{"formula": "H2O adsorbed on Ru(10-15) precovered with 5.9 C2H5 per nm²", "case": "1.35 nm² cell", "xc": "rev-vdW-DF2", "remark": "the layer has a lower arrangement that the search missed; the search may have missed a lower arrangement of the layer", "longest O-H bond length within the adsorbate [Å]": 0.99}